First-principles data

gaseous [MoCl4]2
functional: PBE0-D3(BJ)
remark: a ground state's spin is unsure
dipole moment: 0.02 D
E_HOMO: -7.55 eV
calculated H-L gap: 3.42 eV
zero-point correction: 30.3 kJ/mol
S⦵(298 K): 575 J/(mol K)
harmonic ν̃ of the most intense IR band: 446 cm-1

gaseous HfCp(OMe)2, name: (cyclopentadienyl)dimethoxohafnium
functional: ωB97M-V without VV10//ωB97X-D3(BJ)
dipole moment: 0.23 D

isolated system of one neutral oxygen atom and one neutral vanadium atom, for the lowest state found, signed by the polarity of the vanadium end
functional: scalar-relativistic r2SCAN
dipole moment function μ(R) at R = 0.4 Å: 0.35 D
dipole moment function μ(R) at R = 0.45 Å: -0.02 D
dipole moment function μ(R) at R = 0.5 Å: -0.62 D
dipole moment function μ(R) at R = 0.6 Å: -1.66 D
dipole moment function μ(R) at R = 0.7 Å: -2.90 D
dipole moment function μ(R) at R = 0.8 Å: -3.31 D

gaseous RhH2Cl(CO)2
functional: ωB97X-D3(BJ)
remark: a species has a lower, rearranged form
dipole moment: 3.96 D

gaseous CCl
functional: PBE0-D3(BJ)
dipole moment: 1.50 D
E_HOMO: -6.40 eV
calculated H-L gap: 3.06 eV
zero-point correction: 5.3 kJ/mol
S⦵(298 K): 224 J/(mol K)
harmonic ν̃ of the most intense IR band: 887 cm-1

gaseous Al(C2H5)2(hfac), hfac: hexafluoroacetylacetonate
functional: PBE0-D3(BJ)
electric dipole moment: 0.87 D
E_HOMO: -6.94 eV
calculated H-L gap: 3.54 eV
vibrational zero-point energy: 519.4 kJ/mol
standard absolute entropy, 298 K: 604 J/(mol K)

isolated system of one neutral fluorine atom and one neutral sulfur atom, for the lowest state found, signed by the polarity of the sulfur end
functional: scalar-relativistic r2SCAN
dipole moment function μ(R) at R = 0.35 Å: 1.38 D
dipole moment function μ(R) at R = 0.4 Å: 1.31 D
dipole moment function μ(R) at R = 0.45 Å: 0.76 D
dipole moment function μ(R) at R = 0.5 Å: -1.25 D
dipole moment function μ(R) at R = 0.6 Å: -3.04 D
dipole moment function μ(R) at R = 0.7 Å: -3.80 D

gaseous TaFCl4
functional: PBE0-D3(BJ)
dipole moment: 0.13 D
E_HOMO: -9.35 eV
calculated H-L gap: 6.04 eV
zero-point correction: 19.5 kJ/mol
S⦵(298 K): 395 J/(mol K)
harmonic ν̃ of the most intense IR band: 412 cm-1

gaseous Al(Me-amd), name: (N,N'-dimethylacetamidinato)aluminium
functional: ωB97M-V without VV10//ωB97X-D3(BJ)
dipole moment: 4.38 D

isolated system of one neutral iodine atom and one neutral lutetium atom, for the lowest state found, signed by the polarity of the lutetium end
functional: scalar-relativistic r2SCAN
dipole moment function μ(R) at R = 0.4 Å: 2.72 D
dipole moment function μ(R) at R = 0.45 Å: 2.99 D
dipole moment function μ(R) at R = 0.5 Å: 7.28 D
dipole moment function μ(R) at R = 0.6 Å: 5.75 D
dipole moment function μ(R) at R = 0.7 Å: 4.79 D
dipole moment function μ(R) at R = 0.8 Å: 3.90 D

gaseous Ir(C7H5O2)(CO)2 (C7H5O2 has SMILES O=c1cccccc1[O-]), from the crystal with space group P21/c, 4 formula units per primitive cell, hypothetical packing copied from the Rh analogue
functional: rev-vdW-DF2
dipole moment: 7.01 D
Ir-C bond length (avg.): 1.845 angstrom
Ir-O bond length (avg.): 2.042 angstrom

gaseous Ge(OH)4
functional: PBE0-D3(BJ)
dipole moment: 0.02 D
E_HOMO: -9.30 eV
calculated H-L gap: 8.38 eV
zero-point correction: 145.9 kJ/mol
S⦵(298 K): 354 J/(mol K)
harmonic ν̃ of the most intense IR band: 3900 cm-1

gaseous InF2Cl
functional: PBE0-D3(BJ)
dipole moment: 1.22 D
E_HOMO: -9.91 eV
calculated H-L gap: 6.70 eV
zero-point correction: 11.9 kJ/mol
S⦵(298 K): 327 J/(mol K)
harmonic ν̃ of the most intense IR band: 625 cm-1

gaseous Al(OSiF(OSiH3)2)(CH3)2
functional: ωB97X-D3(BJ)
dipole moment: 2.79 D

gaseous Hf(CF3)Cl3, name: trichloro(trifluoromethyl)hafnium
functional: ωB97M-V without VV10//ωB97X-D3(BJ)
dipole moment: 2.14 D

gaseous CF3CH=CHCF3, name: (E)-1,1,1,4,4,4-hexafluoro-2-butene
functional: ωB97M-V without VV10//ωB97X-D3(BJ)
dipole moment: 0.00 D
electronic contribution to the mean static polarizability: 8.23 Å³

gaseous Zr(NHMe)(OMe)3, name: trimethoxo(methylamido)zirconium
functional: ωB97M-V without VV10//ωB97X-D3(BJ)
dipole moment: 0.26 D

isolated system of one neutral iron atom and one neutral germanium atom, for the lowest state found, signed by the polarity of the germanium end
functional: scalar-relativistic r2SCAN
dipole moment function μ(R) at R = 2 Å: -1.51 D

gaseous MgCl(NHtBu)
functional: PBE0-D3(BJ)
dipole moment: 2.78 D
E_HOMO: -6.12 eV
calculated H-L gap: 5.05 eV
zero-point correction: 363.0 kJ/mol
S⦵(298 K): 404 J/(mol K)
harmonic ν̃ of the most intense IR band: 129 cm-1

gaseous Zr(OH)2, name: dihydroxozirconium
functional: ωB97M-V without VV10//ωB97X-D3(BJ)
remark: a ground state's spin is unsure
dipole moment: 1.08 D

gaseous GeCl3OCHO
functional: ωB97X-D3(BJ)
dipole moment: 1.50 D

gaseous SiH2(PH3), name: dihydrido(phosphine)silicon
functional: ωB97M-V without VV10//ωB97X-D3(BJ)
dipole moment: 3.60 D

gaseous BMe3(PMe3)
functional: PBE0-D3(BJ)
dipole moment: 4.91 D
E_HOMO: -7.11 eV
calculated H-L gap: 6.67 eV
zero-point correction: 602.1 kJ/mol
S⦵(298 K): 450 J/(mol K)
harmonic ν̃ of the most intense IR band: 3074 cm-1

gaseous Rh(NH2NH)(CO)2
functional: ωB97X-D3(BJ)
dipole moment: 3.92 D